First-principles data

Q: What does HSE06 ΔSCF on r2SCAN+rVV10 geometries give for an I atom (bonded to Zr; accepting 2 H bonds from O; one of 4 alike) of intact adsorbed ZrI4 on hydroxylated α-Al2O3(0001) (15.3 bridging OH/nm²) (at a coverage of 0.73/nm²) (remark: its lab check passed, but had no case like this)?
A: The core-level I 3d5/2 binding energy (from the vacuum level of the adsorbate-free surface, calibrated to one measured line) is 622.87 eV.